Computed values

| Formula | Symmetry | Theory | States at the Fermi level per eV per atom of its element (In 5s) | States at the Fermi level per eV per atom of its element (In 5p) | States at the Fermi level per eV per atom of its element (Pb 6s) | States at the Fermi level per eV per atom of its element (Pb 6p) |
|---|---|---|---|---|---|---|
| RbKIn2Pb2 | P4mm | DFT-r2SCAN | 0.074 | 0.12 | 0.012 | 0.37 |